Simulation summary

ordered Si1.5Ge0.5C (space group I-4m2), (100) face, slab thickness = 4.9 Å by DFT-PBE -> electron work function 5.0 eV
ilmenite-type LiNbO3 (space group R-3), (0001) face, slab thickness = 18.9 Å by PBE+D2 -> electron affinity χ 2.7 eV; vs experiment: LiNbO3 (R3c): electron affinity 1.5 eV
CoPt (space group C2/m), (001) surface, 17.7 Å film by DFT-PBEsol -> magnetic moment per atom 1.1 μB per atom
Zr5Te4 (space group I4/m), (110) surface, 7.6 Å film by DFT-PBEsol -> specific surface energy 0.6 J/m2
HfZr4C2N3 (space group Cm), neutral Zr_i defect, relative to the pure elements, supercell of 30 atoms by DFT-PBE -> E_f 10.6 eV
GeSi2 (space group P3m1), (11-20) face, H-terminated 5.9 Å slab by DFT (LDA) -> calculated band gap 1.4 eV
WMo3Se2Te6 (space group P3m1), neutral Se-on-Te antisite (site 5 of 6), 36-atom cell, from the pure elements by SevenNet-0 (machine-learned potential) (remark: doubtful: it includes the strain energy of another functional's geometry) -> E_f -0.7 eV
Li3AgPCl (space group R3m) by WC -> calculated band gap 2.0 eV
alpha-GeTe (space group R3m), neutral O_i defect, 32-atom supercell, Ge-rich conditions by DFT-PBEsol (remark: doubtful: it includes the strain energy of another functional's geometry) -> E_f -0.8 eV
HfPtGe2 (space group Pmn21) by DFT-PBEsol -> electronic density of states near the Fermi level (within about 0.2 eV) 0.386 states/eV per atom
magnesium cadmium zinc oxide (MgCd3Zn2O6) (space group Cm) by DFT-PBEsol -> average bond length from Mg to its 6 closest atoms 2.207 Å, average bond length from Cd to its 6 closest atoms 2.317 Å
Ba6SiGeI4 (space group Fdd2), (010) face, slab thickness = 7.1 Å by DFT-PBE -> specific surface energy 0.2 J/m2
wurtzite LiCl, (10-10) face, slab thickness = 6.8 Å by DFT-r2SCAN (remark: doubtful: it includes the strain energy of another functional's geometry) -> specific surface energy 0.2 J/m2
Al4P2SbAs (space group Pm) by DFT-PBE (remark: doubtful: it includes the strain energy of another functional's geometry) -> mixing energy relative to Al2PAs and Al2PSb in the R3m structure 10.90 meV/atom
M'-type LuTaO4, (010) face, slab thickness = 10.8 Å by DFT-PBEsol -> ionization potential 7.7 eV
rhombohedral BaTiO3 (space group R3m) by DFT-PBEsol -> calculated maximum gap around the Fermi energy 2.527 eV, calculated energy gap between occupied and unoccupied states 2.527 eV; vs experiment: BaTiO3 (perovskite, P4mm): band gap 3.3 eV (approximate)
Li2GeSe2S (space group Cc) by PET-MAD-S 1.6 (machine-learned potential) -> volume 22 Å³/atom
ordered Sn0.75Ge0.25O2 (space group Cmmm), neutral V_O defect (site 1 of 3), 24-atom supercell by HSE06@PBE -> calculated maximum gap around the Fermi energy 1.752 eV, calculated energy gap between occupied and unoccupied states 1.752 eV
hafnium zirconium nitride (HfZrN) (space group Cmmm), B_N defect (next to 4 Hf and 2 Zr), 1 in every 8 substituted by DFT-r2SCAN -> unit-cell parameter a 7.549 Å, cell length b 7.703 Å, lattice parameter c 3.310 Å, average distance from the dopant site to its 6 nearest neighbors 2.335 Å, relative change in volume per atom 1.823 %
ordered Cd0.75Zn0.25Se (space group P-43m), Ga_Zn defect, 1 in every 4 substituted by DFT-r2SCAN -> substitution energy 1.2 eV
Ge2CO2 (space group I-4m2) by r²SCAN+D3(BJ) -> volume 12 Å³/atom
Na4SiGeS4O2 (space group Cm) by DFT-PBE -> heat of formation -1.3 eV/atom
GeCrTe3, isolated sheet by DFT-PBE -> maximum site-projected spin moment 2.986 Bohr magnetons
ordered MoSe1.25S0.75, isolated sheet by HSEsol (remark: doubtful) -> ionization potential 5.9 eV